InLuRh$_2$ in Fm$\bar{3}$m / DFT-r2SCAN / cell volume per atom 17.3 Å³ per atom